Simulation summary

(100)-oriented tetragonal CaZrV<sub>2</sub>O<sub>8</sub> surface (I-4m2), film 7.0 angstroms in thickness | r2SCAN+D3(BJ)-ATM | ionization energy 7.78 eV
TiTaAl2C4 (C2/m), (010) surface, 6.2 Å film | r2SCAN meta-GGA | ionization energy 5.03 eV
(010)-oriented orthorhombic silver selenide surface (Pnma), film 9.6 angstroms in thickness | HLE16 | ionization energy 6.98 eV
Cs2Sb2Al2O7 (P-3m1), (10-10) surface, 9.9 Å film | HSE06 hybrid DFT | ionization energy 4.37 eV